Calculated properties

Formula  Symmetry  Theory  Result
CuInTe₂  Pmn2₁, No. 31  r²SCAN+rVV10  N(EF) including spin-orbit coupling 0.00 per eV per atom
Ba2AgPuO6  I4/m  r²SCAN+U  average volume per atom 15.9 A^3/atom
CuGaTe2  R3m  r²SCAN+rVV10  solar absorptivity of the opaque material 68 %; visible light transmittance of a 10 nm film 55 %; hyperbolic spectral bandwidth Δ(ħω) 0.00 eV; interband ε2 averaged over 800–2500 nm 5.7
CuTi₂O₂(PO₄)₂  P2₁/c, No. 14  r²SCAN shifted to the HSE06 gap  absorption threshold for vertical transitions at α = 1 μm⁻¹ 4.12 eV; calculated E_onset − Eg 0.09 eV; absorption threshold for vertical transitions at α = 10 μm⁻¹ 5.43 eV; 589 nm absorption coefficient due to k-conserving transitions 0.00 per μm; ideal PCE at 0.5 μm absorber thickness (direct transitions only) 0.0 %
Sc₆Mg₂CS  Fm3̄m, No. 225  r2SCAN  mean Sc Bader volume 16.3 Å^3; mean Mg Bader volume 33.9 Å^3; mean C Bader volume 21.8 Å^3; mean S Bader volume 26.7 Å^3
Rh₄IrCu  C2/m, No. 12  r2SCAN  E_form 0.03 eV atom⁻¹
Na₁₄Mg₂O₉  P3̄, No. 147  r2SCAN  average Bader charge of Na 0.83 e; average Bader charge of Mg 1.70 e; average Bader charge of O -1.66 e
Ca₂CeH₈  Immm, No. 71  r2SCAN  a-axis hole mass mh,a 0.64 m_0; mh* (∥ b) 1.2 m_0; mh* along c 4.4 m_0
Cs3ScTa2O8  P-3m1  r²SCAN with spin–orbit coupling  energy separation of the spin-split valence bands 0.00 meV; k-linear spin-splitting coefficient of the valence band 0.00 eV Å; conduction-band spin splitting 0.00 meV; linear spin-splitting coefficient of the conduction band 0.00 eV Å
Sr₂IrPd₃Sb₄  P4̄m2, No. 115  r2SCAN  perceptual lightness L* 72; a* 8; CIELAB b* (+ yellow, − blue) 13; metric chroma C*ab 15
C₁₀H₄Cl₂N₄S₄  P2₁/c, No. 14  r²SCAN with spin–orbit coupling  SOC-corrected r2SCAN band gap 1.43 eV
Bi₂O(SO₄)₂  P1̄, No. 2  r²SCAN shifted to the HSE06 gap  absorption threshold for vertical transitions at α = 1 μm⁻¹ 5.53 eV; calculated E_onset − Eg 0.33 eV; absorption threshold for vertical transitions at α = 10 μm⁻¹ 5.74 eV; 589 nm absorption coefficient due to k-conserving transitions 0.00 per μm; ideal PCE at 0.5 μm absorber thickness (direct transitions only) 0.0 %